{"compound": "Pd₂PtS₆", "space_group": "P2₁/c", "method": "r2SCAN+rVV10", "cell volume per atom [Å^3/atom]": 19.4}
{"compound": "GdRh5H4", "space_group": "P1", "method": "r2SCAN", "theoretical density [g/cm^3]": 9.92, "crystal binding energy relative to isolated atoms [eV per atom]": 4.29, "total density of states (TDOS) at EF [per eV per atom]": 0.55}
{"compound": "Rb2CuAs", "space_group": "Cmcm", "method": "HSEsol", "cell volume per atom [Å^3/atom]": 30.3}
{"compound": "K₃Ru₄P₅", "space_group": "Cmcm", "method": "r2SCAN+rVV10", "cell volume per atom [Å^3/atom]": 23.7}
{"compound": "LiLa₃MnSb₄", "space_group": "I2₁2₁2₁", "method": "r2SCAN", "theoretical minimum direct band gap [eV]": 0.25}
{"compound": "LiRhBe₄", "space_group": "F4̄3m", "method": "PBE", "net spin moment [μB/atom]": 0.00}
{"compound": "As4S7", "space_group": "P1", "method": "r2SCAN+D4", "cell volume per atom [Å^3/atom]": 30.0}
{"compound": "BaPdS2", "space_group": "Cmcm", "method": "r2SCAN", "theoretical minimum direct band gap [eV]": 0.43}
{"compound": "VCr₂P₃", "space_group": "P6₃/mmc", "method": "r2SCAN", "site magnetic moment (max.) [μ_B]": 2.39, "saturation magnetic polarisation Js [T]": 0.00, "spin polarization ratio at the Fermi energy (absolute value) [%]": 0.0, "magnetic energy difference ΔE = E_other − EFM (lowest-energy other order) [meV per magnetic atom]": -88}
{"compound": "BaSrTiGeO6", "space_group": "F-43m", "method": "r2SCAN", "theoretical band-gap energy [eV]": 3.10}
{"compound": "FeIr3", "space_group": "Pm-3m", "method": "PBE", "formation enthalpy [eV per atom]": -0.06}
{"compound": "Fe₇C₃", "space_group": "P6₃mc", "method": "r2SCAN", "net spin moment [μB/atom]": 1.49}
{"compound": "IrPbBi₃Br₂", "space_group": "C2/m", "method": "PBE", "theoretical density [g/cm^3]": 7.72, "E_hull (compound itself excluded from the hull) [meV per atom]": 52, "crystal binding energy relative to isolated atoms [eV per atom]": 3.31}
{"compound": "Sr₂SnTe₃", "space_group": "Pmn2₁", "method": "r2SCAN+rVV10", "net spin moment [μB/atom]": 0.00}
{"compound": "TiCrAs₂", "space_group": "P3̄m1", "system": "double counting: fixed, kelvin: 600", "method": "PBEsol+DMFT at 600 K with a fixed double counting", "magnetic-ion PDOS normalized to the total DOS at the poorer DMFT gap edge (0 when the gap is absent or determined by a wide band) [%]": 0.0}
{"compound": "BaMn₂O₄", "space_group": "Pbcm", "method": "r2SCAN+U+rVV10", "theoretical density [g/cm^3]": 5.65, "E_hull (compound itself excluded from the hull) [meV per atom]": 68}